First-principles data

We ran PBEsol+DMFT on Be replacing Si in trigonal Fe2Si (#164) (1/12 substitution) and found that its max. long-lived d moment (PM state) is 2.273 μ_B and its largest equal-time local magnetic moment of any d shell is 2.557 μ_B.
We ran hybrid DFT (HSE06) on Re replacing Nb in cubic Al2Nb3C (#213) (1/12 substitution) (remark: doubtful: it includes the strain energy of another functional's geometry) and found that its substitution energy E_sub is 1.2 eV.